DFT results

Pnma Bi2S3(100)/I-42m Cu2CdSnTe4(101) interface | r2SCAN+rVV10 with HSE06 band edges | valence offset (film less substrate) -1.71 eV | conduction offset (film less substrate) -0.601 eV
InGeSe in R-3m | DFT-HSE06 | theoretical least direct gap 0.75 eV | theoretical band gap with spin-orbit coupling 0.72 eV
Fddd TiGe2(010) on P63/mmc MoS2(0001) | r2SCAN+rVV10 (remark: this method failed a lab check: work of separation) | work of separation 0.367 J/m²
Fm-3m Co2MnGe(110)/Cmc21 HfGeTe4(010) stack | r2SCAN+rVV10 with HSE06 band edges (remark: this method failed a lab check: a barrier's change between two metals on one substrate) | electron barrier 0.776 eV | hole barrier -0.124 eV
GeSn (Sn fraction 0.125)/Si0.625Ge0.28125Sn0.09375, coherently strained to (001)-oriented Ge | HSE06 + spin-orbit coupling | electron barrier from the first layer into the second -0.247 eV | hole barrier from the first layer into the second 0.595 eV | theoretical second layer's gap 0.731 eV
P-3m1 Ti2O(0001) on Fm-3m LaSe(100) | r2SCAN+rVV10 | work of separation 1.91 J/m² | shortest distance across 2.60 Å | contact potential 2.41 eV
P6/mmm TaB2(0001) on I-42m Cu2WS4(001) | r2SCAN+rVV10 | shortest distance across 2.44 Å | interface dipole 0.108 eV
Fm-3m Au(111) on I41/a BaAu2O4(110) | r2SCAN+rVV10 | shortest distance across 2.11 Å | interface dipole -0.451 eV
CuZn(110) on Y2O3(110) (bixbyite structure) | r2SCAN+rVV10 | spacing 2.29 Å
AlOCl/SnSb2Te4 heterobilayer | r2SCAN+rVV10 | binding energy 11.0 meV/Å² | spacing 3.61 Å | interface dipole -0.103 eV
Fm-3m TiN(100) on R-3m Ge4As2Te7(0001) | r2SCAN+rVV10 | shortest distance across 3.07 Å | interface dipole -1.41 eV
2H-copper scandium oxide | DFT-r2SCAN | shear modulus 49 GPa | Young's modulus 133 GPa